First-principles data

With HISS, we obtain for a near-interface V_O in the nitrided-SiO₂-on-Si(001) system (0.1 Å from interface 1 in a-SiO₂, coordinated by 2 Si) (remark: one site in one model; shallow levels aren't counted) a stable charge state throughout the Si band gap of 0.00 e.
With HSE, we obtain for interstitial O near the interface of HfO2/SiO2 on Si(001) (1.6 Å into the amorphous HfO2 from interface 2, the first interface of SiO2 with HfO2, bonded to 4 Hf at charge -2) (remark: one site in one model; shallow levels aren't counted) a stable charge state throughout the Si band gap of -2 e.